DFT-PBE gives the (11-20) surface of MgScGaO4 (R3m) (8.2 Å film) (remark: doubtful: it includes the strain energy of another functional's geometry) an E_surf of 1.11 J m-2.

SevenNet-0 (machine-learned potential) gives ZnGeO3 (C2/m, monoclinic) a mean atomic volume of 11.7 Å3/atom.

MS2 predicts that a neutral Ge vacancy (site 3 of 5) in Ge5Si3 (P3m1) (32-atom cell, Ge-rich) (remark: doubtful: it includes the strain energy of another functional's geometry) has an energy of formation of 2.83 eV.

vdW-DF-C09 predicts that a slab model of the (11-20) surface of LiGaTe2 (thickness: approx. 11 Å, indexing: ordered cell, substitution: Se for outermost Te) has an IP of 5.11 eV.

HSEsol predicts that Mo2S2SeTe (P3m1, trigonal) has a theoretical maximum gap around the Fermi energy of 0.764 eV and a theoretical energy gap between occupied and unoccupied states of 0.764 eV.

PBE0@PBE gives the (11-20) surface of RbKCl2 (R-3m) (11.3 Å film) an electron affinity χ of 0.83 eV.

DFT (LDA) predicts that the (010) facet of FeAs2 (Pnnm, orthorhombic) (8.8 Å thick film) (remark: doubtful) has a WF of 5.13 eV.

DFT-PBE predicts that the (11-20) facet of CaZrO3 (P3m1, trigonal) (5.3 Å thick film) has an electron affinity χ of 1.15 eV.

DFT-r2SCAN gives a (11-20) film of Ta2C (about 8 Å thick, with Nb for the outermost Ta) a WF of 3.55 eV.

DFT-PBEsol gives the (010) facet of Ir3Pt (Pmmn, orthorhombic) (7.7 Å thick film) a WF of 5.70 eV.

DFT-PBE gives Cd substituting for Sb (site 1 of 2) in a sheet of GeSb2Te4 (1 in 8) (remark: doubtful) a WF of 4.99 eV.

PET-OMAD-S (machine-learned potential) gives the (010) facet of WRuO4 (Cmmm, orthorhombic) (10.3 Å thick film) an E_surf of 1.23 J m-2.

DFT-PBEsol predicts that ordered Cd0.5Zn0.5S (P3m1, trigonal) has a cell length a of 3.938 Å and a c-axis length of 6.531 Å.

DFT-PBE gives the (100) facet of TaMnSi4 (C2/m, monoclinic) (7.8 Å thick film) a DOS within ~0.2 eV of E_F of 0.636 states/eV per atom, a spin polarisation near the Fermi level of 11.89 % and a max. atomic spin moment m_s of 1.170 μB.

PET-MAD-S 1.6 (machine-learned potential) predicts that the (11-20) facet of Pb3SeTe2 (P-3m1, trigonal) (4.6 Å thick film) has an E_surf of 0.22 J m-2.

PBE+D3(BJ) gives a neutral Se interstitial in TaNb3Se8 (P3m1) (36-atom cell) a largest displacement magnitude among host-lattice atoms of 0.332 Å.